First-principles data

| compound | symmetry | system | functional | remark | result |
|---|---|---|---|---|---|
| amorphous Hf2Si2O5N2 network | - | reaction Hf-O + H2 → Hf-H + H-O of one molecule with one Hf-O bond, one bond chosen for a low-lying TS, d(Hf–O) = 2.21 Å, ∠Hf–O–Hf = 99° and 137° from this bond, 6 O on the attacked Hf, 3 Hf on the leaving O | rev-vdW-DF2 on r2SCAN+rVV10 geometries | the same calculation in r2SCAN+rVV10 missed its lab check on reaction energies; a learned potential made the glass; other bonds change too; the search is unsure in glasses with a metal; the attacked bond doesn't fully break | reaction energy (from the free gas and the empty glass, negative if favourable) 0.31 eV |
| WC | P-6m2 | Ar trapped at a vacancy of W, Ar next to 6 C and 7 W | DFT (r2SCAN) | rough, from a coarse k-mesh | relaxation volume 6.9 Å³ |
| Mo(110)/wz-Al0.67Sc0.33N(0001)/Mo(110) heterostructure under short-circuit conditions | - | 8 cation planes thick, ordered alloy with zigzag chains of the rarer cation, bcc Mo strained to fit the film, abrupt single-domain model, with Ru in place of the metal of the electrode's first plane at its top interface, at the top electrode | PBEsol on r2SCAN+rVV10 geometries | the same calculation in r2SCAN+rVV10 missed its lab check; an electrode reconstructed; includes any change in the interface's bonding | change in the electron barrier on polarization switching (pointing away from the electrode minus toward it) 0.22 eV |
| wurtzite GaN | - | interstitial N adjacent to a B-for-Ga substitution (N_i–B_Ga), charge 0, Cs symmetry, local vibrational mode: the 3rd highest of 10 | RPBE at r2SCAN's lattice | - | harmonic wavenumber 792 cm-1 |
| free-standing ZrO2 slab (parent phase: antipolar orthorhombic Pbca, orientation: (010), cation layers: 6) | - | 2 adsorbed HF per face per 51 Å² surface unit cell, indices based on a 10.1 × 5.3 × 5.1 Å unit cell | r2SCAN+rVV10 | not checked against measurements | surface energy (mean of both faces, relative to the crystal and free HF at 0 K) 0.3 J/m²; energy relative to the bulk monoclinic (P21/c) phase and free HF at 0 K 89.3 meV per cation; energy of the crystal that it was cut from relative to the bulk monoclinic (P21/c) phase 21.0 meV per cation |
| Mg_Ru substitutional defect in amorphous Ru50Zr50 | - | avg. over sites | PBEsol on r2SCAN geometries | not checked against measurements; a learned potential made the glass; some hops end in hardly any well; sites were chosen for an easy hop of the host's atom | barrier to hop into a neighbouring Ru vacancy 0.66 eV |
| monoclinic HfO2 | P21/c | Cu interstitial adjacent to a La-for-Hf substitution (Cu_i–La_Hf), spin state with total moment 1 μB for defect charge -1 and 0 μB for defect charge -2 | HISS | one charge is never the lowest (negative U); the host also self-traps holes; such values missed their lab check | emission width at 0 K (hole capture at charge -2) 0.52 eV |
| NH2NH adsorbed on the Pt (111) facet | - | - | rev-vdW-DF2 | - | shortest bond from adsorbate N to surface Pt 2.09 Å; N-H bond length within the adsorbate 1.03 Å; N-N bond length within the adsorbate 1.45 Å |
| otherwise H-terminated Ge(110) | - | reaction GeH3SiH3(g) → GeH3* + SiH3* (dissociative adsorption) at two bonded surface atoms (bare Ge and bare Ge), surface cell area 1.36 nm² | transition-state theory on rev-vdW-DF2//r2SCAN+rVV10 | r2SCAN+rVV10 missed its lab check on barriers; a lower path may exist | log10 of the rate of crossing the barrier in s⁻¹ (from the gas at 1 Torr, per free site, 300 °C) -1.6; log10 of the rate of crossing the barrier in s⁻¹ (from the gas at 1 Torr, per free site, 400 °C) -1.2; log10 of the rate of crossing the barrier in s⁻¹ (from the gas at 1 Torr, per free site, 500 °C) -0.8; log10 of the rate constant of crossing the barrier in s⁻¹ (from the adsorbed state, 300 °C) 6.4; log10 of the rate constant of crossing the barrier in s⁻¹ (from the adsorbed state, 400 °C) 7.2; log10 of the rate constant of crossing the barrier in s⁻¹ (from the adsorbed state, 500 °C) 7.8 |
| the product complex of the gas-phase protolysis Hf(CH3O)4 + CH3SH → Hf(CH3O)3(CH3S) + CH3OH | - | singlet | ωB97M-V//ωB97X-D3(BJ) | not checked against measurements | enthalpy at 298 K relative to the separated reactants -14.0 kJ/mol |
| amorphous In-Ga-Zn oxide (In:Ga:Zn = 2:3:1) | - | In atom (bonded to 6 O at 2.17 to 2.28 Å), defect-free, quenched sample 8 | HSE06 on r2SCAN geometries | such values missed their lab check, which had only other elements; a learned potential made the glass; the sign means little, as η is near 1 | quadrupole coupling C_Q of ¹¹⁵In 89 MHz |
| amorphous In-Ga-Zn-O (In:Ga:Zn = 1:3:2) | - | O atom (bonded to 2 Ga and 1 Zn; 3.35 Å from the defect) at an O vacancy holding one H (charge +1; as H on metal; the missing O was bonded to 2 In and 1 Ga; nearest metals In at 1.9 Å, In at 2.1 Å, Ga at 2.8 Å, Zn at 3.3 Å and Ga at 3.4 Å) | LAK on r2SCAN geometries | such values missed their lab check; a learned potential made the glass | quadrupole coupling C_Q of ¹⁷O 4.81 MHz |